DFT results

| Compound | System | Functional | Remark | Result |
|---|---|---|---|---|
| amorphous HfO2 with 6.7 OH/nm² | reaction O-H* + Mo(C6H6)2 → O-Mo(C6H6)(C6H6·H)*, simulation cell cross-section 1.19 nm² | ωB97M-V//r2SCAN+rVV10 | r2SCAN+rVV10 missed its lab check on barriers; a lower path may exist; one patch of a glass that a learned potential made | activation energy E_a referenced to the adsorbed state 2.13 eV |
| otherwise clean Ge(001)-(2×1) surface | reaction Cl* + H* → HCl(g) (recombinative desorption) at neighbouring atoms of two dimers in one row (Ge-Cl and Si-H), periodic surface cell, 2.56 nm² | RPBE//r2SCAN+rVV10 | r2SCAN+rVV10 missed its lab check on barriers; no saddle was found | ΔE‡ 1.51 eV |